AlC2Hf4 (Cmcm, orthorhombic) by DFT-r2SCAN → density 11.38 g/cm³, energy above competing phases 69 meV/atom, cohesive energy 7.06 eV/atom, states at Fermi level 0.39 per eV per atom
Ti3MoB4 (Pm) by DFT-r2SCAN → density 5.63 g/cm³, energy above competing phases -2 meV/atom, cohesive energy 6.42 eV/atom, states at Fermi level 0.40 per eV per atom
beta-La2O6W by DFT-r2SCAN → density 7.40 g/cm³, energy above competing phases 7 meV/atom, cohesive energy 6.92 eV/atom
B2BaHfO6 (R-3c, rhombohedral) by DFT-r2SCAN → density 5.53 g/cm³, energy above competing phases -35 meV/atom, cohesive energy 6.99 eV/atom